DFT results

We ran r2SCAN on ordered Cd$_{0.75}$Zn$_{0.25}$S in I-42m and found that its electron density-of-states effective mass is 0.17 m0, its DOS effective mass m$_d$* for holes is 2.01 m0, its smallest splitting between the lowest and next conduction bands near the conduction band minimum is 2.03 eV, its electron effective mass in the lightest direction is 0.17 m0, its maximum directional electron effective mass is 0.18 m0 and its absolute CBM offset between spin channels is 0.00 eV.